With r2SCAN+rVV10, we obtain for a free-standing Hf0.5Zr0.5O2 slab (parent phase: antipolar orthorhombic Pbca, orientation: (211), cation layers: 5) (indexed on a 10.0 × 5.2 × 5.1 Å cell, Hf and Zr in alternate planes, at -1.5% biaxial strain, bare) (remark: not checked against measurements) a mean cation Bader charge Q_B in cation layer 1 from the higher-vacuum-level side of 2.64 e, a mean cation Bader charge Q_B in cation layer 2 from the higher-vacuum-level side of 2.67 e, a mean cation Bader charge Q_B in cation layer 3 from the higher-vacuum-level side of 2.67 e, a mean cation Bader charge Q_B in cation layer 4 from the higher-vacuum-level side of 2.67 e and a mean cation Bader charge Q_B in cation layer 5 from the higher-vacuum-level side of 2.64 e.
With r2SCAN+rVV10, we obtain for a free-standing (01-11) La2O3 slab (hexagonal, P-3m1) comprising 6 cation layers (indexed on a 3.9 × 3.9 × 6.1 Å cell, 2×1 cell, with 8 H2O taken up on each face per 55 Å² cell) (remark: not checked against measurements) a mean cation Bader charge Q_B in cation layer 1 from the surface, averaged over the upper and lower faces of 2.16 e, a mean cation Bader charge Q_B in cation layer 2 from the surface, averaged over the upper and lower faces of 2.10 e and a mean cation Bader charge Q_B in cation layer 3 from the surface, averaged over the upper and lower faces of 2.09 e.
Calculations on a substrate-free TiO2 film (tetragonal rutile, P42/mnm) with (100) orientation and 6 layers of cations (2×2 cell, with 1 × (3 O replaced by 2 N) on each face per 54 Å² cell) with r2SCAN+rVV10 (remark: not checked against measurements) yield a mean cation Bader charge Q_B in cation layer 1 from the higher-vacuum-level side of 2.20 e, a mean cation Bader charge Q_B in cation layer 2 from the higher-vacuum-level side of 2.30 e, a mean cation Bader charge Q_B in cation layer 3 from the higher-vacuum-level side of 2.35 e, a mean cation Bader charge Q_B in cation layer 4 from the higher-vacuum-level side of 2.35 e, a mean cation Bader charge Q_B in cation layer 5 from the higher-vacuum-level side of 2.30 e and a mean cation Bader charge Q_B in cation layer 6 from the higher-vacuum-level side of 2.19 e.
Calculations on a T-phase (P42/nmc) ZrO2 (001) film with 6 layers of metal ions and vacuum on both sides (indexed on a 3.6 × 3.6 × 5.2 Å cell, with 1 NH3 taken up on each face per 26 Å² cell) with r2SCAN+rVV10 (remark: not checked against measurements; the film left that phase as it relaxed, and what it became depends on the search) yield a mean cation Bader charge Q_B in cation layer 1 from the surface, averaged over the upper and lower faces of 2.61 e, a mean cation Bader charge Q_B in cation layer 2 from the surface, averaged over the upper and lower faces of 2.67 e and a mean cation Bader charge Q_B in cation layer 3 from the surface, averaged over the upper and lower faces of 2.67 e.